First-principles data

Crystal  Symmetry  System  Functional  Ionization energy [eV]  experimental value
AlN (aluminum nitride)  Fm3̄m  (110)-oriented surface, 22.9 Å film  PBE0@PBE  5.88  AlN (P63mc): ionisation energy = 9.5 eV (air-exposed epitaxial film, unchanged after sputter and anneal, synchrotron ARUPS)
CsCdBr₃ (cesium cadmium bromide)  P6₃/mmc  (101̄0)-oriented surface, 13.2 Å film  HSE06@PBE  6.53  -